Simulation summary

formula; symmetry; system; method; remark; principal ¹³C hyperfine value (smallest in size) [MHz]; principal ¹³C hyperfine value (middle in size) [MHz]; principal ¹³C hyperfine value (largest in size) [MHz]; core-polarization part of the isotropic ¹³C hyperfine coupling [MHz]
4H-SiC; P63mc; O interstitial defect adjacent to an O interstitial defect, 4H polytype, charge +1, spin 1/2, about Cs symmetry, nucleus: C with 4 Si at 1.87 to 1.90 Å, 2.93 Å from the atom with the most spin, mean of 2 alike; HSE06; this charge is never the stable one; 10.6; 10.9; 18.7; -2.31